At the HSE06 level, HfNbSn (space group I4/mmm) shows a ΔHf of -0.39 eV atom⁻¹.

At the r2SCAN level, MgHgZnS3 (space group Pmm2) shows a ΔHf of -0.95 eV atom⁻¹.

At the LDA level, K3Na3Sb2AsH3 (space group R3) (remark: doubtful: it includes the strain energy of another functional's geometry) shows a ΔHf of -0.33 eV atom⁻¹.

According to MS-PBEl, TiCu4Al (space group Cmmm) has a ΔHf of -0.25 eV atom⁻¹.

According to r2SCAN+D3(BJ), MgIn2SeS3 (space group P1) (remark: doubtful: it includes the strain energy of another functional's geometry) has a ΔHf of -1.03 eV atom⁻¹.

At the PET-OMat-S (machine-learned potential) level, LaCoGe3 (space group I4mm) shows a ΔHf of -0.62 eV atom⁻¹.

At the MS-PBEl level, WMoRu4Ag2 (space group Amm2) (remark: doubtful: it includes the strain energy of another functional's geometry) shows a ΔHf of 0.34 eV atom⁻¹.

According to SCAN+rVV10, ordered HfS0.75Se0.5Te0.75 (space group P3m1) has a ΔHf of -1.16 eV atom⁻¹.

At the PET-OMAD-S (machine-learned potential) level, Mo2RhCu (space group P4/mmm) shows a ΔHf of 0.06 eV atom⁻¹.

According to r2SCAN, ScV3O6 (space group R3) has a ΔHf of -2.92 eV atom⁻¹.

According to HSE06, Sr2AuCu (space group R3m) (remark: doubtful: it includes the strain energy of another functional's geometry) has a ΔHf of -0.39 eV atom⁻¹.

At the HSE06 level, W4Nb3 (space group R3m) shows a ΔHf of -0.06 eV atom⁻¹.

According to LDA, Hf2SnSSe5 (space group P3m1) (remark: doubtful: it includes the strain energy of another functional's geometry) has a ΔHf of -1.04 eV atom⁻¹.

At the MACE-MPA-0 (machine-learned potential) level, RbIBr (space group C2/m) shows a ΔHf of -1.36 eV atom⁻¹.

At the PBEsol level, TiPtAl (space group P6_3/mmc) shows a ΔHf of -0.93 eV atom⁻¹.

At the LDA level, TiRhCu4 (space group F-43m) shows a ΔHf of -0.18 eV atom⁻¹.

At the HSE06 level, MnSnF6 (space group Fm-3m) (remark: not the ground state) shows a ΔHf of -2.75 eV atom⁻¹.

According to LDA, Pb2SnSTe2 (space group P3m1) has a ΔHf of -0.40 eV atom⁻¹.

At the PBEsol level, La2PtSn3 (space group Imm2) shows a ΔHf of -0.79 eV atom⁻¹.

According to LDA, Mg2ZnN2 (space group C2/m) (remark: doubtful: it includes the strain energy of another functional's geometry) has a ΔHf of -0.61 eV atom⁻¹.

According to r2SCAN, CuCdGaS3 (space group Cm) has a ΔHf of -0.72 eV atom⁻¹.

Experimentally, Nb2O5 (high-temperature form, P2/m) has a formation enthalpy of -454 kcal/mol (298 K). According to LDA, B-Nb2O5 (space group C2/c) (remark: doubtful: it includes the strain energy of another functional's geometry) has a ΔHf of -3.05 eV atom⁻¹.

At the AM05 level, Mo2IrRh (space group P4/mmm) shows a ΔHf of -0.26 eV atom⁻¹.

At the r2SCAN level, Cu4SnPbSe6 (space group Cm) shows a ΔHf of -0.31 eV atom⁻¹.